Simulation summary

According to HSE06 on r²SCAN geometries, an O atom (bonded to 1 In, 1 Ga and 1 Zn; 3.24 Å from the defect) at an O vacancy with one H 3.9 Å away (charge -1; as H on metal; the missing O was bonded to 2 In and 1 Zn; the metals nearest to the vacant site are Ga at 1.1 Å, Zn at 1.8 Å, Zn at 2.0 Å, In at 3.3 Å and Zn at 3.4 Å) in amorphous phase of In-Ga-Zn-O with 3:1:1 cation stoichiometry (remark: such values missed their lab check; a learned potential made the glass; it may ionize in a larger cell; metals trap two of the electrons, and in HSE06 such forms are almost never as stable as charge +1) has an electric quadrupole coupling constant C_Q of the O-17 nucleus of 5.03 MHz. According to LAK on r²SCAN geometries, an O atom (bonded to 2 In and 2 Zn; 3.92 Å from the defect) at interstitial H (charge -1; as H on metal; nearest metals Zn at 1.7 Å, In at 1.9 Å, Zn at 2.2 Å, Zn at 3.3 Å and In at 3.5 Å) in amorphous phase of In-Ga-Zn-O with 5:1:6 cation stoichiometry (remark: such values missed their lab check; a learned potential made the glass; usually not the lowest form at this charge) has an electric quadrupole coupling constant C_Q of the O-17 nucleus of -2.97 MHz.